Calculated properties

When ThNAt [No. 129] is calculated with PET-MAD-S 1.6+D3(BJ) (machine-learned potential) (remark: without LO-TO splitting), the highest Γ-point phonon frequency is 513 1/cm. We ran GGA-PBEsol on Sn2HgBi2 [No. 127] (remark: without LO-TO splitting) and found that its highest Γ-point phonon frequency is 111 1/cm. When WPd2 [No. 71] is calculated with EAM (force field) (remark: without LO-TO splitting), the highest Γ-point phonon frequency is 166 1/cm. We ran GGA-PBEsol on SrMgAl4 [P6/mmm] (remark: without LO-TO splitting) and found that its highest Γ-point phonon frequency is 320 1/cm. We ran PET-OMat-S (machine-learned potential) on CePdSb [No. 194] (remark: without LO-TO splitting) and found that its highest Γ-point phonon frequency is 187 1/cm. When Y2ScRh3 [No. 123] is calculated with PET-MAD-S 1.6 (machine-learned potential) (remark: without LO-TO splitting), the highest Γ-point phonon frequency is 254 1/cm. We ran GGA-PBEsol on TiNiGe half-Heusler (remark: without LO-TO splitting) and found that its highest Γ-point phonon frequency is 289 1/cm. We ran PET-MAD-S 1.6 (machine-learned potential) on In2TeS [No. 31] (remark: doubtful: it relaxed to a cell whose proportions differ from the given one's by over 8%; without LO-TO splitting) and found that its highest Γ-point phonon frequency is 306 1/cm. When NaGeSb [No. 186] is calculated with PET-OMat-S (machine-learned potential) (remark: without LO-TO splitting), the highest Γ-point phonon frequency is 218 1/cm. We ran GGA-PBEsol on Ta5Pt [No. 12] (remark: without LO-TO splitting) and found that its highest Γ-point phonon frequency is 186 1/cm. We ran r2SCAN meta-GGA on La2FeGe4 [Amm2] (remark: doubtful; without LO-TO splitting) and found that its highest Γ-point phonon frequency is 286 1/cm. When Ni2Cu2Al3 [R3m] is calculated with EAM (force field) (remark: doubtful: it relaxed to a cell whose proportions differ from the given one's by over 8%; without LO-TO splitting), the highest Γ-point phonon frequency is 293 1/cm.